{"formula": "the gas-phase ion-pair formation e⁻ + CH2SH → CH2⁺ + SH⁻ + e⁻", "case": "parent molecule: sulfanylmethyl radical", "xc": "CCSD(T)//ωB97X-D3(BJ)", "remark": "not checked against measurements", "thermochemical threshold energy at 0 K [eV]": 11.86}